At the HSE06 on r²SCAN+rVV10 geometries level, Li-doped tetragonal (P42/nmc) HfO2 with Li on 6.25% of cation sites and compensating vacancies on 4.69% of O sites (cell and ions relaxed to zero stress, single Hf30Li2O61 SQS cell) (remark: not checked against measurements; the tetragonal cell is distorted, and is tetragonal only on average) shows a calculated VBM–CBM gap (counting any defect levels) of 5.86 eV.

According to r²SCAN+rVV10, a dangling bond on twofold Al-coordinated O with H added near the interface between amorphous Al2O3 and a MoS2 monolayer (1.2 angstroms inside the Al2O3 (amorphous) from interface 1) (remark: one site in one model; includes a wider rearrangement of the stack; a lower structure may be missing; not checked against measurements) has a binding energy of H relative to a free H atom (positive if bound), charge state 0 before and after binding of 5.27 eV and an E_bind (free H atom reference, >0 = bound), EF = E_VBM of single-layer MoS2 of 5.27 eV.